crystal	space group	functional	remark	result
Cu3Sn	Cmcm	DFT (r2SCAN)	metallic, and in good metals electrons carry most of the heat	Pugh's ratio B/G 2.69; longitudinal sound velocity 4.51 km s⁻¹; shear sound velocity 2.25 km s⁻¹; average sound velocity 2.52 km s⁻¹; Debye characteristic temperature 312 K; κ_ph,min 0.86 W/(m·K)
Sr2Pd5P2	P4/mmm	DFT (r2SCAN)	-	σ_abs/V for a small spherical nanoparticle in water at λ = 400–700 nm 22 μm²/μm³; σ_abs/V for a small spherical nanoparticle in water at λ = 700–1350 nm 5.5 μm²/μm³
HfPt3Al	C2/m	DFT (r2SCAN)	-	ħω_p (intraband, unscreened) 3.85 eV; smallest eigenvalue of the unscreened plasma frequency tensor 3.08 eV; ħω of the lowest plasmon 14.77 eV; α_s (opaque sample) 46 %; daylight transmission at 10 nm thickness 25 %; energy width ΔE of the hyperbolic window 0.00 eV
CaSn2S4	Pnma	r2SCAN+rVV10	-	electron DOS effective mass 1.8 m0; conduction band effective density of states N_c at room temperature 6.3e+19 per cm³; energy of the next conduction band above the lowest one 0.00 eV; hole effective mass m_p* 1.6 m0; valence-band density-of-states effective mass 4.3 m0; effective density of states for holes at room temperature 2.3e+20 per cm³
MoFeNiPt	I-4m2	DFT (r2SCAN)	-	ε_2 at 0.5 eV excluding the intraband (Drude) term 88; ε_2 at 0.75 eV excluding the intraband (Drude) term 55; ε_2 at 1 eV excluding the intraband (Drude) term 45; ε_2 at 1.25 eV excluding the intraband (Drude) term 42; ε_2 at 1.5 eV excluding the intraband (Drude) term 39; ε_2 at 2 eV excluding the intraband (Drude) term 32
SrAu6Ge2	C2/m	DFT (r2SCAN)	-	color coordinate L* 82; CIELAB a* (+ red, − green) 0.00; CIE b* 6; C*_ab 6
NaBaRhH6	F-43m	r2SCAN shifted to the HSE06 gap	-	refractive index n (λ → ∞) 1.92; ε_inf 3.68; index of refraction n for 589 nm light 1.97; ν_d 24; direct absorption onset at α = 1 μm⁻¹ 4.57 eV; calculated excess of the optical onset over the energy gap 0.20 eV
BaAg2ZrF8	P2/m	DFT (r2SCAN)	-	EFG V_zz (Zr) 12.6 ×10²¹ V/m²; zirconium electric field gradient (EFG) asymmetry parameter 0.08; Zr NQCC (absolute value) 53.8 MHz; highest-frequency Zr NQR line 16.1 MHz